Formula	Symmetry	Theory	Formation energy referenced to the Fm-3m phases of RbCl and CsCl [meV/atom]
CsRb3Cl4	Pm-3m	LDA	12.09
ordered Cs0.5Rb0.5Cl	P4/mmm	LDA	14.55